Calculated properties

We ran r²SCAN on a (0 0 1)-oriented surface of Ti$_2$Ni$_3$ (Cmcm) (thickness t = 8.5 Å) and found that its surface formation energy is 2.03 J/m2.